[PBEsol on HSE06 geometries] cassiterite (tin(IV) oxide), Sn-site Mg, charge +1, spin 3/2, about Cs symmetry, nucleus: Sn with 6 O at 2.06 to 2.10 Å, 4.26 Å from the atom with the most spin, mean of 2 alike (remark: a lower, rearranged state exists; the ground state is unsure; not a gapped ground state in this method; the isotropic part lacks core polarization): isotropic ¹¹⁹Sn hyperfine coupling a = 12.6 MHz, axial ¹¹⁹Sn hyperfine coupling b (A∥ = a + 2b) = -0.25 MHz